{"compound": "tetragonal TaHoBa2O6", "space_group": "No. 87", "system": "(100) slab, 5.9 Å film", "method": "HSE", "magnetic moment per atom [Bohr magnetons per atom]": 0.40}
{"compound": "tetragonal Fe2Na2OSe2", "space_group": "No. 139", "system": "(100) slab, 8.0 Å film", "method": "r²SCAN", "magnetic moment per atom [Bohr magnetons per atom]": 1.14}
{"compound": "tetragonal Ni2PdCo3", "space_group": "No. 123", "system": "(101) slab, 9.8 Å film", "method": "r²SCAN", "magnetic moment per atom [Bohr magnetons per atom]": 1.27}
{"compound": "Hf2CrN3", "space_group": "I4/mmm", "system": "(001) surface, 6.6 Å film", "method": "HSE", "magnetic moment per atom [Bohr magnetons per atom]": 0.54}
{"compound": "RuCrO4", "space_group": "Cmmm", "system": "(010) surface, 9.6 Å film", "method": "optB86b-vdW", "remark": "doubtful", "magnetic moment per atom [Bohr magnetons per atom]": 0.35}
{"compound": "trigonal VCl3", "space_group": "No. 162", "system": "sheet, 2 layers", "method": "PBEsol+SOC", "magnetic moment per atom [Bohr magnetons per atom]": 0.50}
{"compound": "hexagonal NiRh3Ru4", "space_group": "No. 187", "system": "(11-20) slab, 5.4 Å film", "method": "HSE", "magnetic moment per atom [Bohr magnetons per atom]": 0.81}
{"compound": "Co2TiSi", "system": "(110) film, about 8 Å thick, with Rh for the outermost Co", "method": "SOGGA", "remark": "doubtful", "magnetic moment per atom [Bohr magnetons per atom]": 0.17}
{"compound": "Cu2NiGeO5", "space_group": "C2/m", "method": "DFT-LDA", "magnetic moment per atom [Bohr magnetons per atom]": 0.17}
{"compound": "tetragonal AlMn", "space_group": "No. 141", "system": "(101) slab, 13.2 Å film", "method": "AM05", "magnetic moment per atom [Bohr magnetons per atom]": 1.37}
{"compound": "monoclinic AlGaInMn3", "space_group": "No. 6", "method": "GGA-PBEsol", "magnetic moment per atom [Bohr magnetons per atom]": 1.24}
{"compound": "tetragonal GaNi4Fe3", "space_group": "No. 139", "method": "r²SCAN", "magnetic moment per atom [Bohr magnetons per atom]": 1.34}
{"compound": "Ni5Mn", "system": "(10-10) film, about 7 Å thick ({11-20} on the underlying hexagonal axes), with Pd for the outermost Ni", "method": "vdW-DF-cx", "magnetic moment per atom [Bohr magnetons per atom]": 1.00}
{"compound": "HfIrCoAl", "space_group": "F-43m", "system": "(110) surface, 8.7 Å film", "method": "optB86b-vdW", "magnetic moment per atom [Bohr magnetons per atom]": 0.00}
{"compound": "RhCo3", "space_group": "P63/mmc", "method": "PBEsol+SOC", "magnetic moment per atom [Bohr magnetons per atom]": 1.40}
{"compound": "NiLi2O2", "system": "(0001) film, about 10 Å thick", "method": "HSE12", "magnetic moment per atom [Bohr magnetons per atom]": 0.40}
{"compound": "MnP-type FeAs", "system": "(001) slab, 11.8 Å film", "method": "HSE", "remark": "not the ground state", "magnetic moment per atom [Bohr magnetons per atom]": 1.00}
{"compound": "orthorhombic Cu7Co5", "space_group": "No. 65", "method": "r2SCAN+rVV10", "magnetic moment per atom [Bohr magnetons per atom]": 0.77}
{"compound": "monoclinic FeVSc2O6", "space_group": "No. 14", "method": "WC", "magnetic moment per atom [Bohr magnetons per atom]": 0.56}
{"compound": "H2MnOCl2", "space_group": "Pnma", "system": "(100) surface, 4.4 Å film", "method": "N12", "magnetic moment per atom [Bohr magnetons per atom]": 0.83}
{"compound": "BaCoO3", "space_group": "Cmcm", "system": "(010) surface, 9.6 Å film", "method": "HSE", "magnetic moment per atom [Bohr magnetons per atom]": 0.60}
{"compound": "MgGdAg", "space_group": "P-62m", "system": "(10-10) surface, 6.6 Å film", "method": "HSE", "remark": "not the ground state; doubtful: the cell's symmetry or starting geometry may have kept it from a lower structure", "magnetic moment per atom [Bohr magnetons per atom]": 2.70}
{"compound": "monoclinic VZrTe4", "space_group": "No. 10", "system": "sheet, 1 layer", "method": "TM", "magnetic moment per atom [Bohr magnetons per atom]": 0.24}
{"compound": "orthorhombic Co3Fe2Si3", "space_group": "No. 38", "method": "GGA-PBEsol", "magnetic moment per atom [Bohr magnetons per atom]": 0.20}
{"compound": "orthorhombic CoIr3", "space_group": "No. 44", "system": "(100) slab, 5.4 Å film", "method": "vdW-DF-C09", "magnetic moment per atom [Bohr magnetons per atom]": 0.58}
{"compound": "double perovskite IrCeSr2O6", "system": "(010) slab, 11.7 Å film", "method": "HISS", "magnetic moment per atom [Bohr magnetons per atom]": 0.10}
{"compound": "BaSr2RhO5", "space_group": "Immm", "system": "(010) surface, 11.9 Å film", "method": "optPBE-vdW", "remark": "doubtful: the run may have ended in a false, metastable or unconverged electronic or spin state", "magnetic moment per atom [Bohr magnetons per atom]": 0.00}
{"compound": "orthorhombic MoHfO4", "space_group": "No. 65", "system": "(100) slab, 6.7 Å film", "method": "HSE12", "magnetic moment per atom [Bohr magnetons per atom]": 0.33}
{"compound": "tetragonal NbVO4", "space_group": "No. 113", "system": "(100) slab, 9.4 Å film", "method": "r²SCAN", "magnetic moment per atom [Bohr magnetons per atom]": 0.33}
{"compound": "tetragonal Ga4Co3Fe", "space_group": "No. 123", "method": "GGA-PBEsol", "magnetic moment per atom [Bohr magnetons per atom]": 0.01}
{"compound": "tetragonal Cr2As", "space_group": "No. 129", "system": "(100) slab, 5.2 Å film", "method": "r²SCAN", "magnetic moment per atom [Bohr magnetons per atom]": 2.66}
{"compound": "rhombohedral VBaF6", "space_group": "No. 148", "method": "r²SCAN", "magnetic moment per atom [Bohr magnetons per atom]": 0.12}